DFT results

wurtzite-structure Al0.75Sc0.25N with 16.7% of its cation sites occupied by Gd, zero stress, single Al28Sc12Gd8N48 SQS, homogeneous polarization switching via the nonpolar h-BN-like phase
functional: LDA
remark: not checked against measurements
ferroelectric switching barrier: 99.3 meV per formula unit
energy of the switched state referenced to the as-built state, dopants staying on the same sites: -2.1 meV per formula unit

germanium-doped Hf0.5Zr0.5O2 in the polar Pca2_1 phase, Ge on 6.25% of cation sites, ε = +1% (biaxial), (001) film, Hf15Zr15Ge2O64 SQS supercell, uniform P reversal, oxygen moving across the cation planes via a Pbcm structure
functional: PBEsol
remark: not checked against measurements
ferroelectric switching barrier: 175.6 meV per formula unit
energy of the switched state referenced to the as-built state, dopants staying on the same sites: -0.2 meV per formula unit
Psp (half the switching charge along c): 77.9 μC cm⁻²